Relaxed structures from a DFT study of Sn on Hf's site next to Y on Hf's site in HfO2 (P21/c)

They can include metastable forms, forms that only their symmetry keeps from distorting, and reference structures, such as a clean host or a free molecule. Many lattices were held, and may come from another functional. Learned potentials proposed many of the starting structures, and made any amorphous part.

A supercell with the defect (46 Hf, 96 O, 1 Sn and 1 Y atoms, charge +1, net moment 2 μB), relaxed in HSE06:
144
Lattice="-4.2489 10.3633 -5.2169 4.2489 10.3633 5.2169 11.0918 -5.1816 -5.2374" pbc="T T T"
Sn 7.757 5.234 -8.76
O 6.195 6.475 -8
O 6.652 3.818 -7.707
O 6.642 9.036 -7.732
O 8.475 0.875 -7.029
O 3.367 6.055 -7.038
O 8.533 6.063 -7.026
O 8.459 11.265 -7.042
Hf 5.054 4.967 -6.743
Hf 5.058 10.15 -6.732
Hf 7.304 2.36 -6.286
Hf 2.189 7.557 -6.309
Hf 7.309 7.56 -6.331
O 9.033 8.658 -6.119
O 9.012 -1.705 -6.027
O 3.909 3.457 -6.033
O 9.012 3.476 -6.029
O 3.908 8.639 -6.028
O -1.202 8.66 -6.006
O 10.757 -3.75 -5.513
O 5.746 6.443 -5.366
O 0.68 11.538 -5.361
O 5.739 1.246 -5.339
O 10.825 1.309 -5.346
O 0.623 6.43 -5.336
O 10.852 6.454 -5.324
O 5.739 11.616 -5.336
O 10.863 11.676 -5.338
O 6.212 3.929 -5.118
O 1.124 9.065 -5.102
O 6.222 9.1 -5.124
O -2.576 11.997 -4.507
O 8.037 1.733 -4.41
O 2.952 6.881 -4.443
O 8.049 6.926 -4.449
O 2.937 12.083 -4.417
O 8.041 12.092 -4.423
Hf 9.736 2.845 -4.152
Hf 9.763 -2.343 -4.138
Hf 4.655 2.8 -4.145
Hf -0.433 7.968 -4.131
Hf 4.662 7.975 -4.146
Hf 9.775 7.986 -4.145
Y -0.467 13.034 -4.139
Hf 4.651 13.165 -4.139
Hf 9.736 13.174 -4.142
Hf 6.864 0.213 -3.699
Hf 11.846 0.293 -3.714
Hf 1.772 5.394 -3.714
Hf 6.872 5.405 -3.713
Hf 11.987 5.407 -3.702
Hf 1.798 10.55 -3.692
Hf 6.872 10.57 -3.705
Hf 11.985 10.591 -3.692
Hf 6.873 15.767 -3.706
O 8.605 9.501 -3.452
O 8.595 -0.852 -3.42
O 3.467 4.284 -3.414
O 8.593 4.344 -3.429
O -1.564 9.493 -3.388
O 3.495 9.467 -3.407
O 3.47 14.666 -3.414
O 8.587 14.674 -3.412
O 5.307 1.334 -2.737
O 10.371 1.367 -2.725
O 0.195 6.495 -2.722
O 5.309 6.508 -2.739
O 10.428 6.529 -2.73
O 5.313 11.692 -2.735
O 10.412 11.702 -2.73
O 5.307 16.877 -2.731
O 0.264 11.595 -2.643
O 5.788 -1.338 -2.51
O 5.791 3.845 -2.523
O 0.644 3.861 -2.542
O 10.898 3.862 -2.507
O 0.7 8.986 -2.488
O 5.801 9.02 -2.508
O 10.898 9.032 -2.506
O 0.645 14.246 -2.458
O 5.785 14.211 -2.512
O 2.532 0.906 -1.84
O 7.604 0.858 -1.808
O 2.522 6.07 -1.847
O 7.618 6.056 -1.828
O 12.754 6.066 -1.829
O 2.553 11.248 -1.811
O 7.617 11.225 -1.825
O 2.503 16.434 -1.817
Hf 4.233 -0.229 -1.545
Hf -0.905 4.978 -1.53
Hf 4.227 4.951 -1.534
Hf 9.328 4.972 -1.53
Hf -0.825 10.135 -1.484
Hf 4.232 10.14 -1.525
Hf 9.329 10.145 -1.541
Hf 4.224 15.328 -1.541
Hf -0.865 15.398 -1.464
Hf 1.33 2.415 -1.207
Hf 6.446 2.379 -1.091
Hf 11.54 2.39 -1.086
Hf 1.347 7.532 -1.094
Hf 6.445 7.547 -1.094
Hf 11.555 7.568 -1.09
Hf 1.334 12.735 -1.095
Hf 6.441 12.732 -1.105
Hf 1.37 17.925 -1.085
O 2.962 3.525 -0.809
O 8.176 3.45 -0.821
O 13.279 3.458 -0.813
O 3.037 8.642 -0.781
O 8.159 8.635 -0.82
O 3.033 13.841 -0.808
O 4.866 6.437 -0.12
O 9.993 6.437 -0.124
O 4.885 11.616 -0.134
O 5.386 3.936 0.063
O 10.471 3.93 0.106
O 0.208 4.001 0.1
O 0.255 9.115 0.126
O 5.354 9.096 0.111
O 10.466 9.101 0.102
O 0.217 14.322 0.131
O 5.356 14.284 0.087
O 0.207 19.592 0.144
O 2.104 6.799 0.789
O 7.18 6.884 0.788
O 12.308 6.906 0.791
O 2.073 12.075 0.788
O 7.191 12.071 0.774
O 2.065 17.286 0.812
Hf 3.8 7.968 1.074
Hf 8.893 7.977 1.066
Hf 3.777 13.177 1.053
Hf 5.999 5.368 1.508
Hf 6.026 10.579 1.497
O 2.595 9.45 1.817
O 7.722 9.474 1.797
O 2.59 14.669 1.811
O 2.459 4.295 1.893
O 4.452 11.686 2.442
O 4.418 6.49 2.491
O 4.923 9.008 2.723
Hf 3.343 10.112 3.652
